Calculated properties

| Compound | Space group | System | Theory | Mean electron effective mass [electron masses] |
|---|---|---|---|---|
| MgZnGeO4 | Imma | - | DFT-PBEsol | 0.27 |
| In5Ga3Te4Se4 | Cm | two-dimensional structure, 1L | r2SCAN+D3(BJ) | 0.32 |
| Li4S3OH4 | Pm | - | DFT (r2SCAN) | 0.85 |
| HfSnS3Se | Imm2 | - | hybrid DFT (HSE06) | 0.21 |